First-principles data

RPBE//rev-vdW-DF2 gives cleavage of hydrogen from surface-bound AlH(CH3)2Cl, with Al(CH3)2Cl and H both staying adsorbed, on NiAl(100) terminated by aluminum (remark: this method puts whole depositions too far uphill; a bond is so stretched that an adsorbate may be little more than its pieces) a reaction energy (each species adsorbed separately) of -0.15 eV. rev-vdW-DF2 predicts that the bond-breaking step N2O* → N2* + oxygen adatom on iridium (111) with a preadsorbed PF3 density of 2.9 nm⁻² (slab area 1.03 × 10⁻¹⁴ cm² per cell) (remark: not checked against measurements) has a reaction energy (each species adsorbed separately) of -2.17 eV. r2SCAN+rVV10//rev-vdW-DF2 predicts that the reaction CH3OH* → CH2OH* + H* on Rh(211) precovered with 1.7 (MeCp) per nm² (1.78 nm² cell) (remark: not checked against measurements; the layer has a lower arrangement that the search missed; the slab's lower magnetic state isn't used) has a reaction energy (each species adsorbed separately) of -0.45 eV.